The manganese-fluorine pair (MnGa–FN) in hexagonal GaN (charge +2, spin 2, about Cs symmetry, nucleus: Mn with 3 N at 1.90 to 1.92 Å and 1 F at 2.29 Å, part of the defect and with the most spin) was studied in hybrid DFT (HSE06) (remark: transition-metal guests' couplings missed their lab check; the orbital term is left out, and may be large), where its ⁵⁵Mn Fermi contact parameter equals -1.94 MHz and its ⁵⁵Mn anisotropic hyperfine coupling b (A∥ = a + 2b) equals 20.8 MHz.